Simulation summary

| crystal | case | theory | remark | solution energy (taking up hexagonal La2O3 and HF and giving off rutile TiO2 and H2O) [eV per La] | unsigned change in vacuum-level step relative to the undoped film [eV] |
|---|---|---|---|---|---|
| freestanding anatase-phase (I41/amd) TiO2 nanosheet with (101) faces and 6 cation layers | La,F co-doped 2×1 cell, 1 La on Ti and 1 F on O per 39 Å² cell, bare, dopants in the middle layers | r2SCAN+rVV10 | not checked against measurements | 0.937 | 0.06 |